Computed values

amorphous-phase InGaZnO₄, Zn atom (bonded to 4 O; 1.66 Å from the defect) at an O vacancy (charge 0; the missing O was bonded to 1 In and 3 Zn; nearest metals Zn at 1.7 Å, Zn at 1.9 Å, In at 2.0 Å, Zn at 2.5 Å and Ga at 3.5 Å)
functional: DFT (r2SCAN)
remark: such values missed their lab check; a learned potential made the glass; it may ionize in a larger cell
quadrupole coupling C_Q of ⁶⁷Zn: -16.9 MHz
field-gradient asymmetry η: 0.64